Simulation summary

Formula, Space group, Case, Theory, Result
SrPd2InSi, "P4/nmm, tetragonal", "Pd_i^{0}, 30-atom simulation cell", HISS, average DOS within approximately ±0.4 eV of the Fermi level 0.394 states/eV per atom
Hf2Mn3Fe, "P63/mmc, hexagonal", -, r2SCAN+rVV10, calculated energy band gap 0.00 eV